{"formula": "VRu2Ir6", "sg": "C2/m", "xc": "r2SCAN meta-GGA", "volume [A^3/atom]": 13.9}
{"formula": "HfNbZn4", "sg": "#216", "xc": "r2SCAN meta-GGA", "volume [A^3/atom]": 15.4}
{"formula": "Pd8Pt2Zn", "sg": "C2/m", "xc": "r2SCAN meta-GGA", "volume [A^3/atom]": 14.8}
{"formula": "CsK3Te6U2", "sg": "#12", "xc": "r2SCAN+rVV10", "volume [A^3/atom]": 39.2}
{"formula": "C14H18BrF2NO3", "sg": "#4", "xc": "r2SCAN+rVV10", "volume [A^3/atom]": 9.7}
{"formula": "Ag2AsPS4", "sg": "#1", "xc": "r2SCAN+rVV10", "volume [A^3/atom]": 22.8}
{"formula": "Ag6Te2Se", "sg": "C2/c", "xc": "r2SCAN+rVV10", "volume [A^3/atom]": 22.4}
{"formula": "As4Cu3RhSr2", "sg": "#115", "xc": "r2SCAN meta-GGA", "volume [A^3/atom]": 18.7}
{"formula": "BS3Te4Y8", "sg": "#166", "xc": "r2SCAN+rVV10", "volume [A^3/atom]": 24.6}
{"formula": "F8LiLu2Na", "sg": "#63", "xc": "r2SCAN meta-GGA", "volume [A^3/atom]": 12.1}
{"formula": "AsGe3Nb12", "sg": "#47", "xc": "r2SCAN meta-GGA", "volume [A^3/atom]": 17.0}
{"formula": "Ce2Rb3S6U", "sg": "#12", "xc": "r2SCAN+rVV10", "volume [A^3/atom]": 29.3}
{"formula": "Al2FeIr2NiV2", "sg": "#115", "xc": "r2SCAN meta-GGA", "volume [A^3/atom]": 13.0}
{"formula": "Sc2Cr4Ni3C3", "sg": "C2/c", "xc": "r2SCAN meta-GGA", "volume [A^3/atom]": 11.4}
{"formula": "CrRbS2", "sg": "#166", "xc": "r2SCAN meta-GGA", "volume [A^3/atom]": 21.6}
{"formula": "Cl7K2O5Os3", "sg": "#15", "xc": "r2SCAN meta-GGA", "volume [A^3/atom]": 20.6}